Computed values

Task: estimate the r2SCAN result for interstitial H near the interface of Al2SiO5 on GaN(0001) (1.8 Å into the amorphous Al2SiO5 from interface 1, the Ga face, (0001), of GaN against Al2SiO5, bonded to 1 O at charge +1, bonded to 1 Si at charge -1, Fermi level at the VBM of GaN, against H2 molecules) (remark: one site in one model; includes a wider rearrangement of the stack; not converged with the cell's size; not checked against measurements).
Answer: E_f (q = -1) 2.54 eV